| Compound | Symmetry | System | Method | Remark | Result |
|---|---|---|---|---|---|
| NiSi | Pnma | defect pair of platinum and off-center carbon, each replacing one nickel atom,, MnP-type lattice, 96-site supercell, 3.28 Å apart on sites 2.65 Å apart, with 1 host neighbour(s) in common, C next to 4 Si and 1 Ni | r2SCAN | not checked against measurements; may include binding to the vacancy beside C; the interaction reaches far, so further shells and periodic images may matter | E_b (positive if bound) 0.303 eV |
| Ru | P63/mmc | Al-O pair (Al on Ru's site and interstitial O), 96-site supercell | PBEsol on rescaled r2SCAN geometries | not checked against measurements | binding energy E_b in the most energetically favorable arrangement identified (positive values indicate attraction) 1.206 eV |
| Mo | Im-3m | C-S pair (interstitial C and S on Mo's site), 108-site supercell, 1.77 Å apart, sharing no host neighbours, C beside 5 Mo | r2SCAN | not checked against measurements; the interaction reaches far, so further shells and periodic images may matter | E_b (positive if bound) 0.941 eV |
| Cu | Fm-3m | interstitial N paired with Co substituting for Cu, 108 atoms in the defect-free supercell | r2SCAN | not checked against measurements; the functionals find different magnetic states; a lower filling of the d orbitals may be missing | binding energy E_b in the most energetically favorable arrangement identified (positive values indicate attraction) 0.399 eV |